Calculated properties

Q: What does r2SCAN meta-GGA give for a Zn atom (bonded to 4 O; 3.22 Å from the defect) at interstitial H (charge -1; as H on metal; nearest metals Ga at 1.6 Å, In at 2.1 Å, Zn at 2.6 Å, Zn at 3.2 Å and Zn at 3.3 Å) in InGaZnO$_4$ quenched into the amorphous state at 3 K ps⁻¹ (remark: not checked against measurements; a learned potential made the glass; usually not the lowest form at this charge; includes a lasting rearrangement of the glass; without the cell's charged background, about 0.2 eV higher per unit of positive charge; with the core hole its sign may differ)?
A: The ΔE$_B$(Zn 1s, initial state) with respect to the pristine-film Zn average is -0.48 eV and the defect-induced initial-state shift in the Zn 1s binding energy of the same atom is 0.15 eV.

Task: estimate the r2SCAN meta-GGA result for a Zn atom (bonded to 4 O; to 5 O without the defect; 3.31 Å from the defect) at an O vacancy (charge +2; the missing O was bonded to 1 In, 1 Ga and 2 Zn; nearest metals Ga at 2.0 Å, Zn at 2.1 Å, Zn at 2.6 Å, In at 2.7 Å and Zn at 3.2 Å) in a-InGaZnO (In:Ga:Zn = 1:1:4) (remark: not checked against measurements; a learned potential made the glass; includes a lasting rearrangement of the glass; without the cell's charged background, about 0.2 eV higher per unit of positive charge; with the core hole its sign may differ).
Answer: ΔE$_B$(Zn 1s, initial state) with respect to the pristine-film Zn average 0.07 eV and defect-induced initial-state shift in the Zn 1s binding energy of the same atom 0.19 eV

Q: What does r2SCAN meta-GGA give for a Zn atom (bonded to 4 O and 1 H; to 5 O without the defect; 1.92 Å from the defect) at interstitial H (charge -1; as H on metal; nearest metals Zn at 1.6 Å, Zn at 1.9 Å, In at 2.7 Å, Zn at 2.9 Å and Zn at 2.9 Å) in indium zinc oxide (amorphous, 1 In per 3 Zn) (remark: not checked against measurements; a learned potential made the glass; usually not the lowest form at this charge; includes a lasting rearrangement of the glass; without the cell's charged background, about 0.2 eV higher per unit of positive charge; with the core hole its sign may differ)?
A: The ΔE$_B$(Zn 1s, initial state) with respect to the pristine-film Zn average is 0.35 eV and the defect-induced initial-state shift in the Zn 1s binding energy of the same atom is 0.15 eV.

Task: estimate the r2SCAN meta-GGA result for a Zn atom (bonded to 4 O; 2.45 Å from the defect) at interstitial H (charge -1; as a hydroxyl; nearest metals Zn at 2.4 Å, Zn at 2.7 Å, In at 2.7 Å, In at 2.7 Å and In at 2.8 Å) in amorphous In-Ga-Zn oxide (In:Ga:Zn = 1:3:6) (remark: not checked against measurements; a learned potential made the glass; metals trap two of the electrons, and in HSE06 such forms are almost never as stable as charge +1; includes a lasting rearrangement of the glass; without the cell's charged background, about 0.2 eV higher per unit of positive charge; with the core hole its sign may differ).
Answer: ΔE$_B$(Zn 1s, initial state) with respect to the pristine-film Zn average -0.23 eV and defect-induced initial-state shift in the Zn 1s binding energy of the same atom -0.46 eV

Q: What does r2SCAN meta-GGA give for a Zn atom (bonded to 4 O; 3.41 Å from the defect) at an O vacancy holding two H (charge 0; as two H on metals; the missing O was bonded to 3 In and 1 Ga; nearest metals Ga at 1.9 Å, In at 2.3 Å, In at 2.6 Å, In at 2.6 Å and Ga at 3.3 Å) in a-InGaZnO (In:Ga:Zn = 2:1:2) (remark: not checked against measurements; a learned potential made the glass; with the core hole its sign may differ)?
A: The ΔE$_B$(Zn 1s, initial state) with respect to the pristine-film Zn average is 0.41 eV and the defect-induced initial-state shift in the Zn 1s binding energy of the same atom is 0.08 eV.

Q: What does r2SCAN meta-GGA give for a Zn atom (bonded to 4 O; 3.78 Å from the defect) at an O vacancy holding one H (charge +1; as H on metal; the missing O was bonded to 3 In and 1 Ga; nearest metals Ga at 1.8 Å, In at 2.2 Å, In at 2.3 Å, In at 2.3 Å and In at 3.4 Å) in amorphous In-Ga-Zn oxide (In:Ga:Zn = 5:1:3) (remark: not checked against measurements; a learned potential made the glass; without the cell's charged background, about 0.2 eV higher per unit of positive charge; with the core hole its sign may differ)?
A: The ΔE$_B$(Zn 1s, initial state) with respect to the pristine-film Zn average is 0.28 eV and the defect-induced initial-state shift in the Zn 1s binding energy of the same atom is 0.05 eV.

Q: What does r2SCAN meta-GGA give for a Zn atom (bonded to 4 O and 1 H; to 4 O without the defect; 1.85 Å from the defect) at interstitial H (charge -1; as H on metal; nearest metals Zn at 1.6 Å, Zn at 1.9 Å, Zn at 2.6 Å, Ga at 2.8 Å and Zn at 3.2 Å) in a-InGaZnO (In:Ga:Zn = 1:1:2) (remark: not checked against measurements; a learned potential made the glass; usually not the lowest form at this charge; without the cell's charged background, about 0.2 eV higher per unit of positive charge; with the core hole its sign may differ)?
A: The ΔE$_B$(Zn 1s, initial state) with respect to the pristine-film Zn average is 0.54 eV and the defect-induced initial-state shift in the Zn 1s binding energy of the same atom is -0.34 eV.

Q: What does r2SCAN meta-GGA give for a Zn atom (bonded to 4 O; 3.23 Å from the defect) at interstitial H (charge -1; as H on metal; nearest metals Zn at 1.7 Å, Ga at 1.7 Å, Zn at 3.1 Å, Ga at 3.2 Å and Zn at 3.2 Å) in amorphous Ga-Zn oxide (Ga:Zn = 5:1) (remark: not checked against measurements; a learned potential made the glass; usually not the lowest form at this charge; includes a lasting rearrangement of the glass; without the cell's charged background, about 0.2 eV higher per unit of positive charge; with the core hole its sign may differ)?
A: The ΔE$_B$(Zn 1s, initial state) with respect to the pristine-film Zn average is -0.56 eV and the defect-induced initial-state shift in the Zn 1s binding energy of the same atom is -0.07 eV.

Q: What does r2SCAN meta-GGA give for a Zn atom (bonded to 5 O; 2.81 Å from the defect) at an O vacancy holding one H (charge -1; as H on metal; the missing O was bonded to 1 In and 3 Zn; nearest metals Zn at 1.6 Å, Zn at 1.8 Å, In at 2.0 Å, Zn at 2.2 Å and Zn at 3.1 Å) in amorphous In-Ga-Zn oxide (In:Ga:Zn = 5:1:6) (remark: not checked against measurements; a learned potential made the glass; it may ionize in a larger cell; metals trap two of the electrons, and in HSE06 such forms are almost never as stable as charge +1; without the cell's charged background, about 0.2 eV higher per unit of positive charge; with the core hole its sign may differ)?
A: The ΔE$_B$(Zn 1s, initial state) with respect to the pristine-film Zn average is -0.25 eV and the defect-induced initial-state shift in the Zn 1s binding energy of the same atom is 0.06 eV.

Q: What does r2SCAN meta-GGA give for a Zn atom (bonded to 4 O; 3.91 Å from the defect) at interstitial H (charge -1; as H on metal; nearest metals In at 1.9 Å, In at 2.1 Å, In at 3.0 Å, Zn at 3.3 Å and Ga at 3.6 Å) in a-InGaZnO (In:Ga:Zn = 4:2:3) (remark: not checked against measurements; a learned potential made the glass; usually not the lowest form at this charge; without the cell's charged background, about 0.2 eV higher per unit of positive charge; with the core hole its sign may differ)?
A: The ΔE$_B$(Zn 1s, initial state) with respect to the pristine-film Zn average is 0.00 eV and the defect-induced initial-state shift in the Zn 1s binding energy of the same atom is -0.17 eV.

Q: What does r2SCAN meta-GGA give for a Zn atom (bonded to 4 O; 3.34 Å from the defect) at an O vacancy (charge 0; the missing O was bonded to 1 Ga and 2 Zn; nearest metals Ga at 1.6 Å, Zn at 1.6 Å, Zn at 2.8 Å, Zn at 3.0 Å and Zn at 3.3 Å) in a-InGaZnO (In:Ga:Zn = 2:1:1) (remark: not checked against measurements; a learned potential made the glass; with the core hole its sign may differ)?
A: The ΔE$_B$(Zn 1s, initial state) with respect to the pristine-film Zn average is -0.24 eV and the defect-induced initial-state shift in the Zn 1s binding energy of the same atom is 0.12 eV.